Simulation summary

We ran HSE on Ca5Mn2O7 in Immm and found that its spin-alignment-induced bandgap narrowing in HSE06 is 0.76 eV and its HSE06 electronic gap with all magnetic moments aligned parallel is 3.36 eV.
We ran HSE on BaSrMnGaO5 in Cm and found that its spin-alignment-induced bandgap narrowing in HSE06 is 1.81 eV and its HSE06 electronic gap with all magnetic moments aligned parallel is 0.90 eV.
When cubic perovskite TlMnCl3 in Pm-3m is calculated with HSE, the spin-alignment-induced bandgap narrowing in HSE06 is 1.35 eV and the HSE06 electronic gap with all magnetic moments aligned parallel is 3.64 eV.
When RbCrF4 in C2/c is calculated with HSE, the spin-alignment-induced bandgap narrowing in HSE06 is 0.62 eV and the HSE06 electronic gap with all magnetic moments aligned parallel is 4.40 eV.
When RbFeF3 in Cmmm is calculated with HSE, the spin-alignment-induced bandgap narrowing in HSE06 is 0.74 eV and the HSE06 electronic gap with all magnetic moments aligned parallel is 3.37 eV.
When Li2MnCl4 in Cmmm is calculated with HSE, the spin-alignment-induced bandgap narrowing in HSE06 is 0.62 eV and the HSE06 electronic gap with all magnetic moments aligned parallel is 4.78 eV.
When Rb2CdFeF6 in Immm is calculated with HSE, the spin-alignment-induced bandgap narrowing in HSE06 is 0.09 eV and the HSE06 electronic gap with all magnetic moments aligned parallel is 2.57 eV.
When K2Cr3SbO8 in C2/m is calculated with HSE, the spin-alignment-induced bandgap narrowing in HSE06 is 0.66 eV and the HSE06 electronic gap with all magnetic moments aligned parallel is 3.16 eV.
When NiSnF6 in R-3 is calculated with HSE, the spin-alignment-induced bandgap narrowing in HSE06 is 0.11 eV and the HSE06 electronic gap with all magnetic moments aligned parallel is 5.30 eV.
When MgNiO2 in R-3m is calculated with HSE, the spin-alignment-induced bandgap narrowing in HSE06 is 0.29 eV and the HSE06 electronic gap with all magnetic moments aligned parallel is 4.84 eV.
We ran HSE on NaMnF5 in C2/c and found that its spin-alignment-induced bandgap narrowing in HSE06 is 0.69 eV and its HSE06 electronic gap with all magnetic moments aligned parallel is 3.27 eV.
When ScCrN2 in R-3m is calculated with HSE, the spin-alignment-induced bandgap narrowing in HSE06 is 2.13 eV and the HSE06 electronic gap with all magnetic moments aligned parallel is 0.33 eV.
We ran HSE on Cs2MnF6 in Fm-3m and found that its spin-alignment-induced bandgap narrowing in HSE06 is 0.14 eV and its HSE06 electronic gap with all magnetic moments aligned parallel is 5.57 eV.
We ran HSE on MnICl in C2/m and found that its spin-alignment-induced bandgap narrowing in HSE06 is 0.30 eV and its HSE06 electronic gap with all magnetic moments aligned parallel is 3.49 eV.
We ran HSE on CsFeF4 in P4/mmm and found that its spin-alignment-induced bandgap narrowing in HSE06 is 1.19 eV and its HSE06 electronic gap with all magnetic moments aligned parallel is 3.71 eV.
When BaMn2F6 in C2/m is calculated with HSE, the spin-alignment-induced bandgap narrowing in HSE06 is 0.26 eV and the HSE06 electronic gap with all magnetic moments aligned parallel is 4.56 eV.